Computed values

formula	system	theory	remark	result
V_O–F pair near the Al2O3/Al0.25Ga0.75N(0001) heterointerface	Al2O3/Al0.25Ga0.75N interface #2 (N-polar, (000-1)), 1.1 Å on the amorphous Al2O3 side	r2SCAN	one site in one model; shallow levels aren't counted	stable charge across the gap of Al0.25Ga0.75N 1 e
In-Ga-O in the amorphous phase (In:Ga at. ratio 2:1)	In atom (bonded to 6 O; 3.23 Å from the defect) at interstitial H (charge -1; as a hydroxyl; nearest metals Ga at 2.6 Å, In at 2.7 Å, In at 2.7 Å, In at 2.8 Å and Ga at 3.0 Å)	LAK on r2SCAN geometries	such values missed their lab check, which had only other elements; a learned potential made the glass; it may ionize in a larger cell; metals trap two of the electrons, and in HSE06 such forms are almost never as stable as charge +1	quadrupole coupling C_Q of ¹¹⁵In 196 MHz